formula	symmetry	method	mean atomic volume [Å3/atom]
La3Mn4O12	I4/mmm	DFT-r2SCAN	11.6